Calculated properties

formula & space group & case & functional & result \\
\hline
beta1-AlCu$_3$ & - & uniaxially strained by -0.75% along [111] & r²SCAN+D3(BJ) & calculated band gap 0.0 eV \\
tetragonal EuIO$_{4}$Sb$_{2}$ & P4/mmm & - & r²SCAN & energy of formation -1.9 eV/atom \\